formula & case & method & remark & chain tilt θ$_t$ away from the perpendicular to the surface [degrees] \\
\hline
bare Al(111) substrate & ordered monolayer of the phosphonic acid C6H6F9O3P (R-PO(OH)2 → RPO3H* + ½ H2, R = 1H,1H,2H,2H-perfluorohexyl), 3.63 × 10¹⁴ molecules/cm², 1 per cell & rev-vdW-DF2 & this kind of calculation missed its lab check; such tilts were far too large & 35 \\